## Ni6InSb (space group P-6m2), neutral H interstitial, 24-atom cell
LDA results
DOS near EF (about ±0.4 eV): 0.793 states/eV per atom

## RuAl₅ (space group No. 140), aluminum-site silicon (SiAl) (2-fold site), with 2.5% silicon
LDA results
DOS near EF (about ±0.4 eV): 0.441 states/eV per atom

## Sr₅Ca₂ (space group No. 15)
GGA-PBEsol results
DOS near EF (about ±0.4 eV): 1.568 states/eV per atom

## Cu₁₀Hg₄AlGa (space group No. 65)
WC results
DOS near EF (about ±0.4 eV): 0.238 states/eV per atom

## Ba₂HfMoO₆ (space group No. 225), neutral molybdenum antisite on the hafnium site (MoHf), 40-atom host supercell
OFR2 results
remark: doubtful
DOS near EF (about ±0.4 eV): 0.347 states/eV per atom
spin polarisation in the vicinity of the Fermi level: 50.45 %
net spin magnetization integrated over the cell: 5.562 Bohr magnetons
largest local spin magnetic moment μ_spin: 1.491 Bohr magnetons

## WMo₂C₃ (space group No. 189), carbon-site nitrogen (NC), substitution level 1/18
GGA-PBEsol results
DOS near EF (about ±0.4 eV): 0.180 states/eV per atom

## Sr₂Rh₃Pt (space group No. 166), neutral strontium vacancy (VSr), 24-atom host supercell
OFR2 results
DOS near EF (about ±0.4 eV): 1.133 states/eV per atom

## Sr₂CaAu₂ (space group No. 127)
r²SCAN+SOC results
DOS near EF (about ±0.4 eV): 0.590 states/eV per atom

## MoIr3 (space group P63/mmc), Cr substituting for Mo, 1 in 6
HSE06 results
DOS near EF (about ±0.4 eV): 0.503 states/eV per atom

## Mn3ZnC (space group Pm-3m), Ga substituting for Zn, 1 in 7
r²SCAN results
DOS near EF (about ±0.4 eV): 0.409 states/eV per atom
spin polarisation in the vicinity of the Fermi level: -13.99 %
net spin magnetization integrated over the cell: 69.24 Bohr magnetons
largest local spin magnetic moment μ_spin: 3.216 Bohr magnetons

## YZnGa₂ (space group No. 123), neutral zinc antisite on the gallium site (ZnGa), 32-atom host supercell
GGA-PBEsol results
DOS near EF (about ±0.4 eV): 0.362 states/eV per atom

## La₃TiAl₂O₉ (space group No. 65)
HSE06 results
DOS near EF (about ±0.4 eV): 0.067 states/eV per atom
spin polarisation in the vicinity of the Fermi level: 83.00 %
largest local spin magnetic moment μ_spin: 0.630 Bohr magnetons

## L11 PdAg, neutral silver vacancy (VAg), 32-atom host supercell
GGA-PBEsol results
DOS near EF (about ±0.4 eV): 0.538 states/eV per atom

## ZrPt₅As (space group No. 123), arsenic-site gallium (GaAs), substitution level 1/4
GGA-PBEsol results
DOS near EF (about ±0.4 eV): 0.356 states/eV per atom

## Ba₂MgGa₇ (space group No. 115), barium-site lanthanum (LaBa), with 10% lanthanum
r²SCAN results
DOS near EF (about ±0.4 eV): 0.267 states/eV per atom

## MgRhSi₂ (space group No. 63), neutral nitrogen interstitial defect (Nᵢ), 32-atom host supercell
GGA-PBEsol results
DOS near EF (about ±0.4 eV): 0.277 states/eV per atom